r²SCAN on HSE06 geometries run on ordered Hf₀.₅Zr₀.₅O₂ (Pc, #7), Ga–Ta defect pair (GaHf–TaHf), polar orthorhombic phase, Hf and Zr in alternate (001) planes, charge +1, spin 1/2, about C1 symmetry, nucleus: Ga with 6 O at 1.97 to 2.05 Å, part of the defect, 2.02 Å from the atom with the most spin (remark: a lower, rearranged state exists) finished: quadrupole coupling eQVzz/h of ⁶⁹Ga = 12.1 MHz, net spin on the atom (in its Voronoi cell) = -0.009 electrons
harmonic transition-state theory on optB88-vdW//rev-vdW-DF2 run on reaction SiH3N(CH3)2* → SiH2N(CH3)2* + H* on Si-terminated MnP-type RhSi(011) (axes b < a < c) precovered with 3.8 PF3 per nm², in-plane cell area 1.58 nm² (remark: the same calculation in rev-vdW-DF2 missed its lab check on clean surfaces' barriers; the layer rearranges into a higher form than its reference, and a lower one may exist; may be too fast, as any rise to the separated fragments isn't counted) finished: log10 of the reaction probability per collision from the gas (300 °C, if the layer doesn't block it) = 0.0
r²SCAN+rVV10//rev-vdW-DF2 run on Ru(acac)3* → Ru(CH₃C(O)CHC(CH₂)O)(acac)2* + H* on Si-modified Ru(10-15) (Si coverage 5.9 nm⁻²), 1.69 nm² cell, acac: acetylacetonate (remark: the same calculation in rev-vdW-DF2 missed its lab check on clean surfaces' barriers) finished: activation barrier from the adsorbed reactant = 0.30 eV, energy of the transition state relative to the gas-phase reactant = -1.95 eV
r2SCAN run on 4H-SiC (P6₃mc, #186), Si–O defect pair (Si_C–Oᵢ), at the h site of C, total magnetic moment 1 μ_B for q = -1 and 0 μ_B for q = -2 (remark: one charge is never the lowest (negative U); such barriers missed their lab check, and real ones can be far lower) finished: classical capture barrier from the configuration-coordinate curves (electron capture at charge -1) = 0.00 eV, Marcus capture barrier (electron capture at charge -1) = 0.00 eV, classical capture barrier from the configuration-coordinate curves (hole capture at charge -2) = 1.95 eV, Marcus capture barrier (hole capture at charge -2) = 0.66 eV
rev-vdW-DF2 run on α-cristobalite SiO2(101) with 4.9 single silanols per nm², band of the skeletal bend at CH bonded to two C and Ir (mixed with the skeletal bend at Ir bonded to four C and O; the 3rd highest in wavenumber of 4 such; one mode per cell) at the reacting site after the step O-H* + Ir(MeCp)(chd) → O-Ir(chd)* + MeCpH (chd = 1,3-cyclohexadiene), 1.6 nm² cell (remark: such values missed their lab check in r2SCAN+rVV10; the product may have lower forms) finished: harmonic wavenumber = 499 cm-1
ωB97X-D3(BJ) run on reactant complex (RC) of the protolysis HfI₄(g) + CH₃CH₂OH(g) → Hf(CH₃CH₂O)I₃(g) + HI(g), S = 0 finished: H-I distance (bond that the reaction forms) = 2.79 Å, H-I Mayer bond order (bond that the reaction forms) = 0.04
HSE06 run on interstitial oxygen near the interface between HfSiO₄ and Si(001), 0.5 Å into the Si from interface 2, the lower (001) face of Si against HfSiO4, bonded to 3 Si at charge +2, bonded to 2 Si at charge -2, Fermi level at the VBM of Si, against O2 molecules (remark: one site in one model; not checked against measurements) finished: formation energy (charge 0) = -3.86 eV
HSE06 on r²SCAN geometries run on Si (Fd-3m, #227), Ge interstitial at the interstitial-type Frank partial dislocation, Burgers vector 1/3⟨111⟩, line along ⟨110⟩, fault plane (111), core structure: 5/7 ring, with every atom fourfold, one defect per 15.4 Å of line (remark: the same calculation in r2SCAN missed its lab check; the core shifts or is rebuilt, so it depends on the defects' spacing) finished: binding energy to the dislocation (positive if they attract, Fermi level 0.19 eV above the valence band) = 2.19 eV, binding energy to the dislocation (positive if they attract, Fermi level 0.8 eV above the valence band) = 3.06 eV
HSE06 on r²SCAN+rVV10 geometries run on monoclinic HfO₂, space group P21/c, doped with scandium (6.25% of cation sites) and containing 1.56% compensating oxygen vacancies, coherent with the (111) plane of the polar phase at +1% biaxial strain, in its own most stable orientation, one SQS supercell (Hf₃₀Sc₂O₆₃) (remark: not checked against measurements) finished: energy relative to the polar Pca21 film = 40.6 meV per formula unit
HSE06 ΔSCF on r²SCAN geometries run on amorphous ternary oxide containing indium and zinc in a mole ratio of 5 to 1, O atom (neighbours In at 2.06 Å (which has 5 O), Zn at 2.07 Å (4 O), In at 2.22 Å (6 O), In at 2.26 Å (5 O); 2.63 Å from the defect) at interstitial H (charge -1; as H on metal; nearest metals In at 1.8 Å, In at 2.3 Å, In at 2.5 Å, In at 3.1 Å and In at 3.1 Å) (remark: not checked against measurements; a learned potential made the glass; usually not the lowest form at this charge; includes a lasting rearrangement of the glass; without the cell's charged background, about 0.2 eV higher per unit of positive charge) finished: core-level O 1s binding-energy shift (relative to its element's mean in the defect-free film) = -0.12 eV
PBEsol run on Ag_4/1T-SnS₂ (monolayer), most stable structure located, not reacted with the substrate (remark: the same calculation in r2SCAN+rVV10 missed its lab check) finished: binding energy per atom against isolated adatoms (positive if bound) = 0.18 eV, energy to detach one atom as an isolated adatom = 0.48 eV, energy per atom relative to the bulk metal = 0.96 eV, binding energy per atom against free atoms (positive if bound) = 2.12 eV, energy to split into adsorbed clusters of 2 and 2 atoms = 1.54 eV
LAK on r²SCAN geometries run on In-Ga-Zn oxide (amorphous, 4:1:1 metal atomic ratio), O atom (bonded to 3 In; 3.53 Å from the defect) at an O vacancy (charge 0; the missing O was bonded to 4 In; nearest metals In at 1.6 Å, In at 1.9 Å, In at 2.0 Å, In at 2.7 Å and In at 3.6 Å) (remark: such values missed their lab check; a learned potential made the glass) finished: quadrupole coupling C_Q of ¹⁷O = 3.25 MHz
HSE06 run on A-La₂O₃, Al–Sr defect pair (AlLa–SrLa), charge 0, spin 1/2, about C1 symmetry, nucleus: O with 5 La at 2.63 to 2.79 Å and 3 O at 2.74 to 2.98 Å, with the most spin (remark: a lower, rearranged state exists) finished: isotropic ¹⁷O hyperfine coupling a = -46.1 MHz, axial ¹⁷O hyperfine coupling b (A∥ = a + 2b) = -121 MHz, quadrupole coupling eQVzz/h of ¹⁷O = -14.8 MHz, field-gradient asymmetry η = 0.01, net spin on the atom (in its Voronoi cell) = 0.833 electrons, net s spin on the atom (in its PAW sphere) = 0.012 electrons
PBEsol on r²SCAN geometries run on Mo1 Si2 (I4/mmm, #139), Cd diffusion by exchange with a vacancy, substitutional on the Si site, paired with a Si vacancy, chemical potentials limited by the elemental phases or spontaneous vacancy formation, competing compounds neglected (remark: the same calculation in r2SCAN missed its lab check; may not be converged with the cell's size; diffusion in real samples may be far faster) finished: activation energy of diffusion with equilibrium vacancies (Mo-rich) = 2.53 eV, activation energy of diffusion with equilibrium vacancies (Si-rich) = 3.44 eV
r2SCAN run on amorphous In-Ga-Zn oxide (In:Ga:Zn = 1:1:2), metal atom (of those within 4 Å) whose 1s level changes most at interstitial H (charge +1) (remark: such values missed their lab check, which had only other elements; a learned potential made the glass; some sites include a lasting rearrangement of the glass) finished: size of the quadrupole coupling C_Q of ¹¹⁵In (mean over 6 sites where that is In) = 189 MHz, size of the quadrupole coupling C_Q of ¹¹⁵In (lowest of 6 sites where that is In) = 100 MHz, size of the quadrupole coupling C_Q of ¹¹⁵In (highest of 6 sites where that is In) = 337 MHz, scatter (1σ) of the size of the quadrupole coupling C_Q of ¹¹⁵In (over 6 sites where that is In) = 90 MHz
harmonic transition-state theory on r²SCAN+rVV10//rev-vdW-DF2 run on surface reaction Si₃H₈* → SiH₃SiH₂SiH₂* + H* on silicon-terminated Mo₃Si(110) precovered with 3.7 N(CH₃)₂/nm², in-plane cell area 1.35 nm² (remark: the same calculation in rev-vdW-DF2 missed its lab check on clean surfaces' barriers; the layer rearranges into a higher form than its reference, and a lower one may exist; an adsorbate has partly split; the search may have missed a lower arrangement of the layer) finished: log10 of the forward rate constant in s⁻¹ (200 °C) = 10.4, log10 of the forward rate constant in s⁻¹ (300 °C) = 10.8, log10 of the forward rate constant in s⁻¹ (400 °C) = 11.1